Simulation summary

| Formula | Space group | Case | Theory | Heat of formation [eV atom⁻¹] |
|---|---|---|---|---|
| Sn3Se2S4 | P-1 | sheet, 1 layer | r²SCAN+D3(BJ) | -0.46 |